Computed values

| Formula | System | Theory | Remark | Relative enthalpy at 298 K (vs. separated reactants) [kJ mol⁻¹] |
|---|---|---|---|---|
| product complex (PC) for the abstraction WCl6(g) + CH3(g) → WCl5(g) + CH3Cl(g) | doublet | ωB97M-V//ωB97X-D3(BJ) | not checked against measurements; strong spin-orbit coupling is left out | -192.4 |
| reactant complex of the gas-phase reaction Al(CH3CH(CH3)O)(CH3)2 + SiH3OH → Al(OSiH3)(CH3)2 + CH3CH(CH3)OH | singlet; second reactant: a molecular model of a lone silanol, in its smallest model; surface modeled: silica | r2SCAN-D4//ωB97X-D3(BJ) | not checked against measurements | -74.5 |
| product complex (PC) for the abstraction TiF4(g) + SiCl3(g) → TiF3(g) + SiCl3F(g) | doublet | PW6B95-D3(BJ)//ωB97X-D3(BJ) | not checked against measurements | -115.9 |
| prereactive complex for MoO2Br2(g) + Si(OCH3)(OSiH3)3(g) → MoO(OSi(OSiH3)3)(CH3O)Br2(g) | singlet; second reactant: a molecular model of a methoxy group; surface modeled: silica | PBE0-D3(BJ)//ωB97X-D3(BJ) | not checked against measurements | -44.0 |
| reactant complex of the gas-phase oxidative addition CoCp(CO) + H2O → CoHCp(OH)(CO) | triplet | PW6B95-D3(BJ)//ωB97X-D3(BJ) | not checked against measurements | -27.4 |
| pre-reaction complex of the gas-phase ligand exchange ScCl3 + Al(CH3)3 → Sc(CH3)Cl2 + Al(CH3)2Cl | singlet | PW6B95-D3(BJ)//ωB97X-D3(BJ) | not checked against measurements | -78.1 |
| reactant complex of the gas-phase ligand exchange Pt(MeCp)(CH3)3 + AlH3 → PtH(CH3)3 + AlH2(MeCp) | singlet | ωB97M-V//ωB97X-D3(BJ) | not checked against measurements | -30.8 |
| initial complex formed between RhCl(PF3) and N2H4 in the gas phase before the oxidative-addition step that yields Rh(NH2)2Cl(PF3) | triplet | PW6B95-D3(BJ)//ωB97X-D3(BJ) | not checked against measurements | -99.2 |
| an intermediate of the gas-phase ligand exchange TiCpCl3 + AlH3 → TiHCpCl2 + AlH2Cl | singlet, with both the old and the new bonds | PBE0-D3(BJ)//ωB97X-D3(BJ) | not checked against measurements | -96.4 |
| pre-reaction complex of the gas-phase ligand exchange RuF5 + Al(CH3)3 → Ru(CH3)F4 + Al(CH3)2F | quartet | PW6B95-D3(BJ)//ωB97X-D3(BJ) | not checked against measurements | -174.1 |
| the product complex of the gas-phase ligand exchange SnCl4 + Al(CH3)3 → Sn(CH3)Cl3 + Al(CH3)2Cl | singlet | PBE0-D3(BJ)//ωB97X-D3(BJ) | not checked against measurements | -158.6 |
| intermediate of the gas-phase reaction Al(CH3CH(CH3)O)(CH3)2 + Si(OCH3)(OSiH3)3 → Al(CH3O)(CH3)2 + Si(OSiH3)3(OCH(CH3)2) | singlet, with both the old and the new bonds; second reactant: a molecular model of a methoxy group; surface modeled: silica | PW6B95-D3(BJ)//ωB97X-D3(BJ) | not checked against measurements | -121.6 |
| pre-reactive complex in the gas-phase reaction of WCl5 with (CH3)3CNH2 forming W((CH3)3CNH)Cl4 and HCl | doublet | ωB97M-V//ωB97X-D3(BJ) | not checked against measurements; strong spin-orbit coupling is left out | -129.9 |
| complex between the products TiF3 and HF of the gas-phase TiF4 + H abstraction reaction | doublet | ωB97M-V//ωB97X-D3(BJ) | not checked against measurements | -75.2 |
| reactant complex (RC) for Hf(CH3CH2NCH3)4 + SiH3OH → Hf(CH3CH2NCH3)3(OSiH3) + CH3CH2NHCH3 in the gas phase | singlet; second reactant: a molecular model of a lone silanol, in its smallest model; surface modeled: silica | PBE0-D3(BJ)//ωB97X-D3(BJ) | not checked against measurements | -61.8 |
| reactant complex for HfI4 + Si(OCH3)(OSiH3)3 → Hf(OSi(OSiH3)3)I3 + CH3I in the gas phase | singlet; second reactant: a molecular model of a methoxy group; surface modeled: silica | ωB97M-V//ωB97X-D3(BJ) | not checked against measurements | -104.4 |
| pre-reaction complex of the gas-phase ligand exchange WOCl4 + AlH3 → WH(O)Cl3 + AlH2Cl | singlet | r2SCAN-D4//ωB97X-D3(BJ) | not checked against measurements | -104.8 |
| reactant complex of the gas-phase ligand exchange Cu(iPr-amd) + Al(CH3)2Cl → CuCl + Al(iPr-amd)(CH3)2 | singlet; iPr-amd: N,N'-diisopropylacetamidinate | PW6B95-D3(BJ)//ωB97X-D3(BJ) | not checked against measurements | -237.8 |
| post-reactive complex for Nb(CH3O)5 + Si2H6 → Nb(CH3O)4(SiH3) + SiH3OCH3 (silylation, gas phase) | singlet | ωB97M-V//ωB97X-D3(BJ) | not checked against measurements | -21.3 |
| reactant complex of the gas-phase reaction Al(CH3CH(CH3)O)(CH3)2 + cyclo[OSiH2OSiH2OSiH2] → Al(OSiH2OSiH2OSiH2CH3)(CH3CH(CH3)O)(CH3) | singlet; second reactant: a molecular model of a siloxane ring of three Si; surface modeled: silica | r2SCAN-D4//ωB97X-D3(BJ) | not checked against measurements | -95.8 |
| an intermediate of the gas-phase insertion Al(CH3)2Cl + SiH2 → Al(SiH2Cl)(CH3)2 | singlet, with both the old and the new bonds | ωB97M-V//ωB97X-D3(BJ) | not checked against measurements | -136.2 |
| the reactant complex of the gas-phase ligand exchange HfCl4 + Zn(C2H5)2 → Hf(C2H5)Cl3 + Zn(C2H5)Cl | singlet | r2SCAN-D4//ωB97X-D3(BJ) | not checked against measurements | -25.2 |
| the product complex of the gas-phase abstraction TiCpCl3 + H → TiCpCl2 + HCl | doublet | ωB97M-V//ωB97X-D3(BJ) | not checked against measurements | -131.7 |
| pre-reaction complex of the gas-phase protolysis CuCl + HCOOH → Cu(HCOO) + HCl | singlet | PBE0-D3(BJ)//ωB97X-D3(BJ) | not checked against measurements | -120.5 |